DFT results

| compound | system | method | remark | mean nearest-neighbor distance of Sn [Å] | displacement of Sn from the lattice site [Å] | mean nearest-neighbor distance of the replaced atom in the undoped host [Å] |
|---|---|---|---|---|---|---|
| BP (space group F-43m) doped with Sn to 2.7×10²¹ cm⁻³ (6.25% substitution of B) | ordered array of charge-neutral dopants, undoped r2SCAN cell parameters, dopant point group -43m | r2SCAN | not checked against measurements | 2.330 | 0.00 | 1.964 |